Computed values

HSE predicts that RbLaGeO4 in Pnma has a calculated VBM–CBM gap of 5.25 eV.
r2SCAN+rVV10 predicts that monoclinic La4 Pd2 Te8 Th1 in #4 has a calculated VBM–CBM gap of 1.13 eV.
HSE gives cubic Ba2 Hf2 O12 Si3 in #198 a calculated VBM–CBM gap of 6.23 eV.
DD-RSH-CAM predicts that PON in I212121 has a calculated VBM–CBM gap of 8.57 eV.
HSE gives monoclinic Ge1 In2 Te6 in #15 a calculated VBM–CBM gap of 1.25 eV.
HSE gives trigonal Ba1 Mg2 N2 in #164 a calculated VBM–CBM gap of 1.93 eV.
BEEF-vdW predicts that pyrochlore Sr2Bi2O7 has a calculated VBM–CBM gap of 0.00 eV.
r²SCAN predicts that tetragonal Ge4 Ni17 Si3 Ti6 in #139 has a calculated VBM–CBM gap of 0.00 eV.
DD-r2SCANH predicts that γ-silicon nitride has a calculated VBM–CBM gap of 5.56 eV. Measurements on it find a band gap of 4.8 eV (c (cubic)).
HSE predicts that Pd2Sc23Ga7O48 in P1 has a calculated VBM–CBM gap of 2.64 eV.
HSE gives orthorhombic As1 Cu1 Se2 in #36 a calculated VBM–CBM gap of 0.00 eV.
HSE predicts that hexagonal ordered Sr0.5Ca0.5Te0.5Se0.5 in #186 has a calculated VBM–CBM gap of 2.40 eV.